{"formula": "Rb₂CdO₂ (rubidium cadmium oxide)", "sg": "Ibam, orthorhombic", "xc": "DFT-PBEsol", "average electron effective mass [m₀]": 0.33}
{"formula": "Zn₂AcPN₄", "sg": "I4̄2m, tetragonal", "case": "+2.25% biaxial strain in the (100) plane, other dimensions held", "xc": "DFT-PBEsol", "lowest zone-center optical phonon frequency (negative if imaginary) [cm^-1]": 132.8, "one-third of the trace of the high-frequency dielectric tensor": 6.867, "directionally averaged long-wavelength refractive index": 2.620}
{"formula": "InAlSe₃ (indium aluminum selenide)", "sg": "Cc, monoclinic", "xc": "DFT-PBEsol", "G_VRH [GPa]": 16.14, "E_Hill [GPa]": 40.30, "ν_VRH": 0.249, "vL (polycrystal) [km/s]": 3.199, "transverse wave speed cT in a polycrystalline solid [km/s]": 1.850}
{"formula": "ZrMoS₄ (zirconium molybdenum sulfide)", "sg": "Pm, monoclinic", "xc": "HISS+SOC", "remark": "doubtful", "calculated VBM–CBM gap [eV]": 0.30}
{"formula": "ScPdAs (scandium palladium arsenide)", "sg": "Pnma, orthorhombic", "xc": "PET-OMat-S (machine-learned potential)", "G_VRH [GPa]": 54.45, "E_Hill [GPa]": 141.8, "maximum phonon frequency at Γ (simulation cell) [cm^-1]": 264.1, "ν_VRH": 0.302, "vL (polycrystal) [km/s]": 5.151, "transverse wave speed cT in a polycrystalline solid [km/s]": 2.744}
{"formula": "RbAg5", "sg": "P6/mmm", "xc": "DFT-PBEsol", "remark": "without LO-TO splitting", "top zone-centre optical mode [cm^-1]": 185}
{"formula": "Hf4CoAg", "sg": "P4/mmm", "xc": "DFT-r2SCAN", "lowest zone-center optical phonon frequency (negative if imaginary) [cm^-1]": 57.35}
{"formula": "LiAgTe (lithium silver telluride)", "sg": "P6̄m2, hexagonal", "xc": "PET-OMAD-S (machine-learned potential)", "remark": "without LO-TO splitting", "top zone-centre optical mode [cm^-1]": 174}
{"formula": "LaTaNbIr₂ intermetallic", "sg": "I4̄m2, tetragonal", "xc": "PET-OMAD-S (machine-learned potential)", "remark": "without LO-TO splitting", "top zone-centre optical mode [cm^-1]": 214}
{"formula": "cristobalite-type PNO", "sg": "I2₁2₁2₁, orthorhombic", "case": "-1% biaxial strain in the (010) plane", "xc": "DFT-r2SCAN", "strain energy per atom [meV/atom]": 2.065, "half-trace of the in-plane stress tensor (compression negative) [GPa]": -2.098}
{"formula": "HgSnF₆ (mercury tin fluoride)", "sg": "R3̄, rhombohedral", "case": "on the lattice of HgPbF6", "xc": "DFT-r2SCAN", "lowest zone-center optical phonon frequency (negative if imaginary) [cm^-1]": 85.83, "one-third of the trace of the high-frequency dielectric tensor": 2.404, "directionally averaged long-wavelength refractive index": 1.550, "double refraction (ne − no)": 0.051}
{"formula": "Ir2Ag5", "sg": "C2/m", "xc": "HISS", "electronic DOS in a window of about ±0.2 eV centered on the Fermi energy [states/eV per atom]": 0.339}